DFT-PBE run on ordered Ge0.2Si0.8 (C2/m), substitutional Al on the Ge site (Al_Ge), 1-in-6 replacement finished: calculated occupied-unoccupied gap = 0.000 eV
DFT-PBEsol run on rock-salt AgBr, neutral Cu interstitial (Cu_i), 32-atom supercell, Ag-rich conditions finished: formation enthalpy = 1.54 eV
DFT-r2SCAN run on ordered GaP0.5Sb0.5 (P3m1) finished: density of states within about 0.4 eV of the Fermi energy = 0.050 states/eV per atom
PBE+D3 run on AlInCdO4(11-20) surface (R3m), film thickness 5.0 Å finished: E_vac − E_CBM = 4.67 eV